{"formula": "CsTi₉Al₂Bi₃", "sg": "P3̄m1, #164", "xc": "r2SCAN+rVV10", "volume [Å³ per atom]": 22}
{"formula": "Al₂N₃H₃", "sg": "Cmc2₁, #36", "xc": "DFT (r2SCAN)", "bulk modulus [GPa]": 65}
{"formula": "PbIn₂Te₄", "sg": "R3̄m, #166", "xc": "HSE06+D3", "calculated band gap [eV]": 0.7}
{"formula": "CO₂", "sg": "Cmce, #64", "xc": "r2SCAN+rVV10", "formation energy [eV per atom]": -1.4}
{"formula": "Zn₈Be₄Sn₅Si₇N₂₄", "sg": "P1, #1", "xc": "DFT (r2SCAN)", "volume [Å³ per atom]": 11}
{"formula": "Si₃₉BC₃₉As", "sg": "P1, #1", "xc": "hybrid DFT (HSE06)", "calculated band gap [eV]": 2.8}
{"formula": "RbKSi₄O₉", "sg": "R3, #146", "xc": "hybrid DFT (HSE06)", "calculated band gap [eV]": 5.7}
{"formula": "ErScAl", "sg": "I4/mmm, #139", "xc": "DFT (r2SCAN)", "bulk modulus [GPa]": 64}
{"formula": "Co₅Rh₆Si (111)", "sg": "P4/mmm, #123", "xc": "DFT (r2SCAN)", "surface energy [J/m²]": 2.4}
{"formula": "BaTa9Nb4Bi2", "sg": "P4/nmm", "case": "no spin", "xc": "DFT (r2SCAN)", "formation energy [eV per atom]": -0.1}
{"formula": "K16Hg5Te8", "sg": "P4/mmm", "case": "(001) surface", "xc": "DFT (r2SCAN)", "remark": "may be polar", "surface energy [J/m²]": 0.7}
{"formula": "Ti2NbBC2O", "sg": "P-3m1", "xc": "DFT (r2SCAN)", "bulk modulus [GPa]": 131}
{"formula": "double perovskite Ca₂GaNbO₆ (100)", "xc": "DFT (r2SCAN)", "surface energy [J/m²]": 1.3}
{"formula": "AlGeTe", "sg": "R3̄m, #166", "xc": "hybrid DFT (HSE06)", "calculated least direct gap [eV]": 1.26}
{"formula": "HfRhAs (101̄2)", "sg": "P6₃mc, #186", "xc": "DFT (r2SCAN)", "surface energy [J/m²]": 1.9}
{"formula": "Cs₇AsTe₂", "sg": "P2₁/m, #11", "xc": "r2SCAN+rVV10", "net magnetic moment [μB per atom]": 0.0}
{"formula": "Cs₉K₃Mn₂W₄O₂₄", "sg": "P1, #1", "xc": "r2SCAN+U", "remark": "the magnetic order is undecided", "largest atomic moment [μB]": 0.83, "magnetisation [T]": 0.03, "lead of parallel spins over the best other order [meV per magnetic atom]": 0.0}
{"formula": "Li₃Y₇Ge₂S₈", "sg": "P1, #1", "xc": "Slack's formula on r2SCAN's elastic constants", "lattice thermal conductivity at 300 K by Slack's formula [W/(m K)]": 6.0}
{"formula": "Li₄Pt₇As₆ (111)", "sg": "Im3̄m, #229", "xc": "DFT (r2SCAN)", "surface energy [J/m²]": 0.8}
{"formula": "LiMg₂AlTe₄ (110)", "sg": "I4̄2m, #121", "case": "against: water", "xc": "r2SCAN+rVV10", "remark": "about 0.4 eV less on a face of like energy", "semilocal ionisation energy [eV]": 6.06, "semilocal electron affinity [eV]": 3.13}
{"formula": "CrSiTeO₈ (010)", "sg": "C222₁, #20", "xc": "HSE06, as a correction to r2SCAN+rVV10", "ionisation energy by HSE06 [eV]": 9.81, "electron affinity by HSE06 at the most stable face [eV]": 6.30}
{"formula": "Ge₃B₇As₃N₇", "sg": "P3̄, #147", "xc": "DFT (r2SCAN)", "formation energy [eV per atom]": -1.0}
{"formula": "Nb₈AlSb₅", "sg": "I422, #97", "xc": "DFT (r2SCAN)", "formation energy [eV per atom]": -0.3}
{"formula": "Cs₄RbBiNbO₃", "sg": "Pca2₁, #29", "xc": "r2SCAN+rVV10", "shear modulus [GPa]": 4, "Young's modulus [GPa]": 11}